Calculated properties

| compound | symmetry | system | method | result |
|---|---|---|---|---|
| Gd4Mo4O11 | Pbam | (010) surface, ending in Gd over Gd and 4 O | r²SCAN+U | position of filled surface states above the valence band edge 0.18 eV; unoccupied surface-state depth (Ec − Ess) 0.71 eV; mean in-plane tensile surface stress -0.7 N/m |
| AgYSrTe3(010) | No. 63 | terminated by Sr over 2 Te | r²SCAN+rVV10 | position of filled surface states above the valence band edge 0.15 eV; mean in-plane tensile surface stress -0.5 N/m |
| TiBa2S4(010) | No. 62 | terminated by S over Ba2TiS2 | r²SCAN+rVV10 | position of filled surface states above the valence band edge 0.14 eV; mean in-plane tensile surface stress 0.0 N/m |
| Ti2In2O7(010) | No. 12 | terminated by In over 2 O | DFT-r2SCAN | position of filled surface states above the valence band edge 0.24 eV; unoccupied surface-state depth (Ec − Ess) 0.17 eV; mean in-plane tensile surface stress 0.5 N/m |
| defect chalcopyrite ZnGa2Te4 | I-4 | (110) surface, ending in half a plane of GaTe2 over Te | r²SCAN+rVV10 | position of filled surface states above the valence band edge 0.26 eV; mean in-plane tensile surface stress 0.3 N/m |
| Ni3Ca2O8(110) | No. 12 | terminated by O over O and Ca | r²SCAN+U | position of filled surface states above the valence band edge 0.13 eV; unoccupied surface-state depth (Ec − Ess) 0.29 eV; mean in-plane tensile surface stress 1.4 N/m |
| C3H6MnN4O4 | Pca21 | (100) surface, ending in half a plane of H over O | r²SCAN+rVV10 | position of filled surface states above the valence band edge 0.11 eV; unoccupied surface-state depth (Ec − Ess) 0.51 eV; mean in-plane tensile surface stress 0.1 N/m |
| Ti2CuLa5O7S5(001) | No. 62 | terminated by S over half a layer of La, LaS and O | DFT-r2SCAN | position of filled surface states above the valence band edge 0.45 eV; unoccupied surface-state depth (Ec − Ess) 0.21 eV; mean in-plane tensile surface stress 0.7 N/m |
| BiOS(103) | No. 139 | terminated by O over S | r²SCAN+rVV10 | position of filled surface states above the valence band edge 0.11 eV; mean in-plane tensile surface stress 0.8 N/m |
| AgMg2AlS4 | I-42m | (101) surface, ending in half a plane of Ag over S | DFT-r2SCAN | position of filled surface states above the valence band edge 0.37 eV; mean in-plane tensile surface stress -0.2 N/m |
| BaLaAlO4 | P212121 | (011) surface, ending in half a plane of O over O | DFT-r2SCAN | position of filled surface states above the valence band edge 0.40 eV; unoccupied surface-state depth (Ec − Ess) 1.52 eV; mean in-plane tensile surface stress 0.8 N/m |
| CoRb2Cl4(101) | No. 62 | terminated by 2 Cl over Rb | r²SCAN+U+rVV10 | position of filled surface states above the valence band edge 0.52 eV; unoccupied surface-state depth (Ec − Ess) 0.15 eV; mean in-plane tensile surface stress 0.0 N/m |
| trirutile NiSb2O6(110) | - | terminated by 3 O over Ni2Sb4O6 | r²SCAN+U | position of filled surface states above the valence band edge 1.22 eV; mean in-plane tensile surface stress 0.6 N/m |
| Sr2OsH6 | Fm-3m | (331) surface, ending in 2 H over SrH | DFT-r2SCAN | position of filled surface states above the valence band edge 0.57 eV; unoccupied surface-state depth (Ec − Ess) 0.22 eV; mean in-plane tensile surface stress 0.6 N/m |
| BaKAsO4(100) | No. 62 | terminated by Ba (out of BaO) over O (out of BaO), K, O, 2 O, As, As, 2 O, O, K, BaO, BaO and K | DFT-r2SCAN | position of filled surface states above the valence band edge 0.28 eV; mean in-plane tensile surface stress -0.1 N/m |
| SrMn3(PO4)3 | Imma | (011) surface, ending in half a plane of MnO4 over 2 Mn | r²SCAN+U | position of filled surface states above the valence band edge 0.18 eV; unoccupied surface-state depth (Ec − Ess) 0.15 eV; mean in-plane tensile surface stress -0.2 N/m |